DFT results

Within DFT-PBEsol, tetragonal strontium magnesium chloride (SrMgCl<sub>4</sub>) (P4/mmm) is found to have a mean electron mass of 0.40 electron masses.

An atomically thin sheet of BiGeSbTe4 (uniaxially strained by +1.5% along a shortest lattice vector) was studied in DFT-PBEsol (remark: doubtful: the gap is so narrow that the bands may be inverted), where its mean electron mass equals 0.09 electron masses.

Within DFT-PBEsol, tetragonal indium gallium telluride (In<sub>3</sub>GaTe<sub>4</sub>) (I422) ((001) plane strained biaxially by +3%) (remark: doubtful: the gap is so narrow that the bands may be inverted) is found to have a mean electron mass of 0.28 electron masses.

trigonal sodium lithium sulfide (NaLiS<sub>2</sub>) (P3m1) was studied in PBE+D3(BJ)-ATM, where its mean electron mass equals 0.50 electron masses.

tetragonal cesium zinc bromide (Cs<sub>3</sub>ZnBr<sub>5</sub>) (I4/mcm) ((001) plane strained biaxially by -4.5%) was studied in DFT (r2SCAN), where its mean electron mass equals 0.42 electron masses.

Within DFT (r2SCAN), monoclinic gallium aluminum arsenide (GaAlAs<sub>2</sub>) (Cm) (under biaxial strain of +2% in the (001) plane, other dimensions fixed) is found to have a mean electron mass of 0.10 electron masses.

2H-copper gallium oxide was studied in DFT-PBEsol, where its mean electron mass equals 0.44 electron masses.

trigonal indium aluminum gallium phosphide (In<sub>3</sub>AlGa<sub>2</sub>P<sub>6</sub>) (P31m) was studied in DFT-PBE, where its mean electron mass equals 0.11 electron masses.

tetragonal barium strontium tin oxide (BaSr<sub>2</sub>Sn<sub>3</sub>O<sub>9</sub>) (P4/mmm) (under biaxial strain of +3% in the (001) plane, other dimensions fixed) was studied in DFT-PBE (remark: doubtful: the gap is so narrow that the bands may be inverted), where its mean electron mass equals 0.12 electron masses.

Within revPBE, GeC4Si3 (P3m1) (at 20 GPa) is found to have a mean electron mass of 0.47 electron masses.

Within GLLB-SC, Li2TaNbO6 (R3) (remark: doubtful) is found to have a mean electron mass of 1.56 electron masses.

Within DFT-PBE, trigonal indium aluminum nitride (In<sub>2</sub>AlN<sub>3</sub>) (P-3m1) (-2.4% uniaxial strain parallel to [11-20]) is found to have a mean electron mass of 0.14 electron masses.

Within PBE+rVV10L, orthorhombic tantala (Cmmm) ((100) plane strained biaxially by +1%) (remark: doubtful) is found to have a mean electron mass of 0.41 electron masses.

monoclinic scandium copper indium oxide (ScCu<sub>2</sub>InO<sub>4</sub>) (C2/m) was studied in DFT-PBEsol, where its mean electron mass equals 0.52 electron masses.

Within DFT-PBEsol, Sr2HfTiO6 (P4/mmm) is found to have a mean electron mass of 0.61 electron masses.

A nanosheet of SnGeBi<sub>4</sub>Te<sub>8</sub> was studied in DFT-PBE, where its mean electron mass equals 0.10 electron masses.

monoclinic Ge<sub>2</sub>SSe (P2<sub>1</sub>/m) (strained +4.5% in shear between [100] and [010]) was studied in DFT (LDA) (remark: doubtful), where its mean electron mass equals 0.20 electron masses.

Within DFT-PBE, trigonal indium aluminum phosphide (InAlP<sub>2</sub>) (P3m1) (remark: doubtful) is found to have a mean electron mass of 0.38 electron masses.

Within DFT-PBEsol, tetragonal GeSi<sub>4</sub>C<sub>5</sub> (I-4m2) (+1.2% uniaxial strain parallel to [110]) (remark: doubtful) is found to have a mean electron mass of 0.30 electron masses.

monoclinic LiBSe<sub>2</sub> (Cm) was studied in DFT-PBE (remark: doubtful: it relaxed to a cell whose proportions differ from the given one's by over 8%), where its mean electron mass equals 0.95 electron masses.

Within DFT-PBEsol, orthorhombic magnesium indium aluminum oxide (MgInAlO<sub>4</sub>) (Imma) is found to have a mean electron mass of 0.30 electron masses.

orthorhombic lithium silver chloride (Li<sub>2</sub>AgCl<sub>3</sub>) (Immm) ((100) plane strained biaxially by +0.8%) was studied in DFT-PBE, where its mean electron mass equals 0.44 electron masses.

trigonal WMoS<sub>3</sub>Se (P3m1) ((0001) plane strained biaxially by +2%) was studied in rev-vdW-DF2, where its mean electron mass equals 0.43 electron masses.

Within vdW-DF-cx, trigonal W<sub>4</sub>S<sub>5</sub>Se<sub>3</sub> (P3m1) (remark: doubtful) is found to have a mean electron mass of 0.45 electron masses.